{"compound": "InAl₂N₃", "space_group": "#44", "method": "r2SCAN meta-GGA", "lowest optical phonon at the zone centre (negative if imaginary) [cm⁻¹]": 169.2, "mean lattice thermal conductivity at 300 K [W/(m K)]": 84.67, "mean lattice thermal conductivity at 300 K with a single isotope of each element [W/(m K)]": 85.09}
{"compound": "KAuC2", "space_group": "P42/mmc", "method": "optB88-vdW", "lowest optical phonon at the zone centre (negative if imaginary) [cm⁻¹]": 21.26}